Formula, Symmetry, System, Method, Bulk resistivity at room temperature [μΩ-cm]
TiNi₂Al₃, P4/mmm, -, r2SCAN, 14.7
TaVB₄, Immm, -, PBEsol, 12.9
CaLuTeSe, R3m, -, r2SCAN, 37.5
CaLaIrGa, Amm2, -, PBEsol, 47.5
WV2B6, P6/mmm, -, r2SCAN, 20.1
NbVC, P4/nmm, -, r2SCAN, 14.0
ScZrSnN, P6₃mc, using the ScTiSnN cell parameters, r2SCAN, 15.9
ScZrCdZn, P4mm, -, PBEsol, 54.0
CaMg₂La, Fm-3m, -, PBEsol, 40.0
Ta₂Nb₂CN, Imm2, using the Ta₂Mo₂CN cell parameters, PBEsol, 62.1
PdAgSn₄, P4/mmm, -, r2SCAN, 18.0
Ti4IrPt, P4/mmm, -, r2SCAN, 19.0